{"formula": "wurtz-stannite Ag2CdS4Si", "case": "substitutional Co on the Cd site, 1 in 4", "xc": "HSE06", "a [Å]": 7.609, "cell parameter along the b axis [Å]": 7.072, "unit-cell edge length c [Å]": 6.569, "average of the 4 shortest interatomic distances from the doping site [Å]": 2.370, "ΔV/V (per-atom volumes) [%]": -1.868}
{"formula": "Al2Mn2NiRuTi2", "sg": "P-4m2, No. 115", "xc": "PBEsol", "density of states within about 0.4 eV of the Fermi energy [states/eV per atom]": 1.020, "spin polarisation of the electronic states near the Fermi level [%]": -50.82, "highest spin magnetic moment among all atomic sites [μ_B]": 1.792}
{"formula": "Al7Co2GeMn6", "sg": "P4mm, No. 99", "case": "far pair", "xc": "r2SCAN+rVV10", "density of states within about 0.4 eV of the Fermi energy [states/eV per atom]": 0.456, "spin polarisation of the electronic states near the Fermi level [%]": -21.37, "total spin moment m_s of the cell [μ_B]": 31.7, "highest spin magnetic moment among all atomic sites [μ_B]": 2.905}
{"formula": "Ge2PdPt7Si6", "sg": "Pm, No. 6", "case": "neutral Pt vacancy (site 4 of 7), 32-atom cell", "xc": "r2SCAN", "avg. 1NN radial relaxation around the defect (+ outward, − inward) [Å]": -0.117, "maximum host-atom displacement Δr_max [Å]": 0.397}
{"formula": "D022 Pd3Ta", "sg": "I4/mmm, No. 139", "case": "substitutional Pt on the Pd site (site 2 of 2), 1 in 27", "xc": "PBEsol", "density of states within about 0.4 eV of the Fermi energy [states/eV per atom]": 0.390}
{"formula": "GeO4Ti", "sg": "I41md, No. 109", "case": "neutral Ti vacancy, 48-atom cell", "xc": "r2SCAN", "avg. 1NN radial relaxation around the defect (+ outward, − inward) [Å]": 0.083, "maximum host-atom displacement Δr_max [Å]": 0.198}
{"formula": "MoS10Ta2W2", "sg": "Cm, No. 8", "xc": "r2SCAN+D3(BJ)", "volume per atom [A^3/atom]": 18}
{"formula": "Mo3Nb5", "sg": "P4/mmm, No. 123", "case": "(110) surface plane, 11.3 Å film", "xc": "PBEsol", "surface energy per unit area [J m⁻²]": 2.7}